Computed values

gallium zinc oxide (amorphous, 1 Ga per 5 Zn), Zn atom (bonded to 4 O; 3.57 Å from the defect) at interstitial H (charge -1; as H on metal; nearest metals Zn at 1.7 Å, Zn at 2.0 Å, Zn at 2.2 Å, Zn at 3.0 Å and Ga at 3.2 Å) by r2SCAN meta-GGA (remark: such values missed their lab check; a learned potential made the glass; usually not the lowest form at this charge; the sign means little, as η is near 1) => ⁶⁷Zn quadrupolar coupling constant C_Q -13.5 MHz, asymmetry parameter η of the electric field gradient tensor 0.96